| crystal | symmetry | theory | density of states within about 0.2 eV of the Fermi level [states/eV per atom] |
|---|---|---|---|
| InCuSb2 | Cmmm, #65 | optB88-vdW | 0.458 |